Computed values

| Compound | System | Functional | Remark | Shortest adsorbate–surface C–As distance [Å] | Shortest adsorbate–surface O–Ga distance [Å] | Largest change in C-C bond length on adsorption [Å] | Largest C-O bond length change, adsorbed minus free molecule [Å] | Largest C-F bond length change, adsorbed minus free molecule [Å] |
|---|---|---|---|---|---|---|---|---|
| enolic hexafluoroacetylacetone on pristine In<sub>0.5</sub>Ga<sub>0.5</sub>As(110) | coverage 0.69 × 10¹⁴ cm⁻², molecular state | r²SCAN+rVV10 | the alloy is an ordered stand-in | 2.12 | 1.94 | 0.116 | 0.090 | 0.041 |